When Si-site Al complexed with H in the vicinity of the Si(001)–SiO2 interface (3.6 Å from interface 1 on the Si side) is calculated with HISS (remark: one site in one model; shallow levels aren't counted), the stable charge state throughout the Si band gap is 0.00 e.